Crystal  Case  Functional  Remark  Relative energy (polar Pca2_1 phase = 0) [meV per formula unit]
Y-W co-doped Pbcn HfO2 (6.25 cat.% Y, 3.12 cat.% W)  stress-free, one quasi-random Hf29Y2WO64 cell  r²SCAN  not checked against measurements  18.3